Calculated properties

Within MACE-MPA-0 (machine-learned potential), a neutral Ti-on-Nb antisite (site 2 of 3) in Nb3TiC2Ge2 [P3m1] (32-atom cell, from the pure elements) is found to have a defect formation energy of -0.75 eV.
Within r2SCAN+D3(BJ)-ATM, a neutral Va$_{In}$ center (site 2 of 3) in trigonal Ag$_4$CuIn$_3$ [P3m1] (32-atom cell) (remark: doubtful) is found to have a density of states within about 0.4 eV of the Fermi level of 0.260 states/eV per atom.